{"compound": "bilayer α-In2Se3 with AbBcA BaCcB stacking (tetrahedral sides facing away from each other)", "system": "biaxial strain of +4%, stacking sequence read from the bottom up, capital letters denote anions", "method": "DFT (LDA)", "remark": "not checked against measurements; rough, as the gap is nearly or fully closed", "vertical distance between the nearest atomic planes of adjacent layers [Å]": 2.653, "electrostatic potential jump from the vacuum below to the vacuum above [mV]": 41.2, "interlayer C-mode frequency (rigid-layer approximation) [1/cm]": 15.5, "rigid-layer breathing mode frequency [1/cm]": 25.0, "interlayer electrostatic potential difference (top minus bottom, averaged over each layer's atoms) [mV]": 43.0}
{"compound": "a-Al2O3 sandwiched between two TaN(001) electrodes", "method": "DFT-PBEsol", "remark": "one small model of the interface", "ΔN_Bader/A of the electrode (positive for electrons gained) [per nm²]": -0.31}
{"compound": "pair of neutral Ru and Lu atoms in vacuum", "system": "collision: head-on, energy: CM frame, electronic state: lowest found", "method": "scalar-relativistic CCSD(T)", "remark": "not checked against measurements", "minimum internuclear distance at a collision energy of 30 eV [Å]": 1.360, "minimum internuclear distance at a collision energy of 100 eV [Å]": 1.138, "minimum internuclear distance at a collision energy of 300 eV [Å]": 0.929}
{"compound": "amorphous indium-gallium oxide (2:1 In:Ga)", "system": "In atom (bonded to 6 O at 2.02 to 2.62 Å), pristine structure from quench run 2", "method": "HSE06 on r2SCAN geometries", "remark": "such values missed their lab check, which had only other elements; a learned potential made the glass", "¹¹⁵In nuclear quadrupole coupling constant (C_Q) [MHz]": 268}
{"compound": "β-Si3N4(0001) surface bearing 6.0 OH and 6.0 NH per nm², with adsorbed MoF6", "system": "molecularly adsorbed at 0.67 per nm²", "method": "RPA+rSE@PBEsol//r2SCAN+rVV10", "remark": "not checked against measurements; the surface is metastable, as it has a lower form; a bond of the surface opens", "adsorbate binding energy Eb (more negative = stronger binding) [eV]": -0.39}
{"compound": "gas-phase ion-pair formation e⁻ + SiMe2(NMe2)2 → SiMe2(NMe2)⁺ + NMe2⁻ + e⁻", "method": "PBE0-D3(BJ)//ωB97X-D3(BJ)", "remark": "not checked against measurements", "0 K thermochemical threshold energy [eV]": 8.96}
{"compound": "R-type MoSe2 homobilayer with AbA AbA stacking", "system": "biaxial strain of -4%, stacking sequence read from the bottom up, capital letters denote anions", "method": "HSE06-D3(BJ) on r2SCAN+rVV10 geometries", "remark": "not checked against measurements; sensitive to the layer spacing, which this method didn't relax", "energy measured from that of the AbA BcB registry [meV per unit cell]": 123.29}
{"compound": "pair of neutral Ca and Zr atoms in vacuum", "system": "ΔE = E_pair − ΣE_atom, lowest electronic state identified", "method": "scalar-relativistic ωB97M-V", "remark": "not checked against measurements", "E_int at R = 0.6 Å [eV]": 830.7, "E_int at R = 0.7 Å [eV]": 511.0, "E_int at R = 0.8 Å [eV]": 321.0, "E_int at R = 0.9 Å [eV]": 202.3, "E_int at R = 1 Å [eV]": 131.9, "E_int at R = 1.1 Å [eV]": 87.36}